Computed values

Within r²SCAN ΔSCF on r²SCAN+rVV10 geometries, a surface Ti atom (bonded to 5 N, and to N of the adsorbate; level with the adsorbate-free surface's top heavy atom; one of 2 alike) beside intact adsorbed Zr(NMe2)4 on clean TiN(100) (adsorbed at a surface density of 0.86 × 10¹⁴ per cm²) (remark: its lab check passed, but had no case like this) is found to have a Ti 2p3/2 chemical shift referenced to the substrate's own Ti 2p3/2 line of 0.18 eV, a Ti 2p3/2 XPS shift due to initial-state effects, measured from the substrate's own peak of 0.27 eV and a Ti 2p3/2 XPS shift due to final-state effects, measured from the substrate's own peak of -0.09 eV. A surface Ti atom (bonded to 8 Si, and to Cl of the adsorbate; 0.1 Å above the adsorbate-free surface's top heavy atom) beside intact adsorbed MoO2Cl2 on clean C54-TiSi2(001) (adsorbed at a surface density of 0.64 × 10¹⁴ per cm²) was studied in PBEsol ΔSCF on r²SCAN+rVV10 geometries (remark: its lab check passed, but had no case like this; the thin slab distorts; the surface is metastable, as it has a lower form; partly dissociated, with a bond stretched by over 18%; at best metastable, as a reacted form is lower), where its Ti 2p3/2 chemical shift referenced to the substrate's own Ti 2p3/2 line equals 0.68 eV.